Simulation summary

[rev-vdW-DF2] CdAl2Se4 (P-42m, #111) (remark: doubtful: it includes the strain energy of another functional's geometry): formation energy = -0.79 eV per atom
[r²SCAN] Sb2Al2N3P (P3m1) (remark: doubtful): formation energy = -0.36 eV per atom
[r²SCAN] Zr2TiNi (P4mm, #99): formation energy = -0.16 eV per atom
[PET-OMAD-S (machine-learned potential)] CsNaY2Se4 (P-6m2, #187): formation energy = -1.73 eV per atom
[PBEsol+D3(BJ)] CaCu2Zn3 (P6/mmm) (remark: doubtful: it includes the strain energy of another functional's geometry): formation energy = -0.19 eV per atom
[LDA] ZnCoB (P4/nmm, #129): formation energy = -0.09 eV per atom
[PET-OMAD-S (machine-learned potential)] NaHSe (R3m, #160): formation energy = -0.59 eV per atom [experiment: NaHSe (phase not stated): formation enthalpy -27.8 kcal/mol (298 K)]
[AM05] CaIn3Zn (I4mm, #107): formation energy = -0.25 eV per atom
[HSE] TiMo5 (Cmmm, #65): formation energy = -0.09 eV per atom
[MACE-MPA-0 (machine-learned potential)] hexagonal InGaO3 (P6_3/mmc, #194): formation energy = -1.88 eV per atom
[RPA@PBEsol] MnRu2Sb (Fm-3m, #225) (remark: doubtful: it includes the strain energy of another functional's geometry): formation energy = -0.22 eV per atom
[PET-OMAD-S (machine-learned potential)] AgHg2GaSeS3 (Cm, #8): formation energy = -0.34 eV per atom
[optB88-vdW] FrPtF6 (R-3m) (remark: doubtful: it includes the strain energy of another functional's geometry): formation energy = -1.86 eV per atom
[MACE-MPA-0 (machine-learned potential)] Ca4AuGa (P4/mmm, #123): formation energy = -0.45 eV per atom
[HSE] CdHgZn2S4 (P-42m, #111) (remark: doubtful: it includes the strain energy of another functional's geometry): formation energy = -0.73 eV per atom
[PET-MAD-S 1.6 (machine-learned potential)] Be2Sn2P3Sb (C2, #5): formation energy = -0.20 eV per atom
[LAK] PtAg3 (P6_3/mmc, #194) (remark: doubtful: it includes the strain energy of another functional's geometry): formation energy = 0.02 eV per atom
[GGA-PBEsol] Mg2Hg4S3Se3 (P2/m, #10): formation energy = -0.46 eV per atom
[MACE-MPA-0 (machine-learned potential)] AlGaTe5 (I-4): formation energy = -0.30 eV per atom
[r²SCAN] Zr2PtCuAl4 (Amm2): formation energy = -0.72 eV per atom
[HSE] Zn2Cd2Se3Te (Pm): formation energy = -0.71 eV per atom
[GGA-PBEsol] VNbMoP3 (R3, #146): formation energy = -0.91 eV per atom
[r²SCAN+D4] KAgF6 (R-3m, #166): formation energy = -1.51 eV per atom
[HSE] Bi2In2S (R-3m, #166): formation energy = 0.11 eV per atom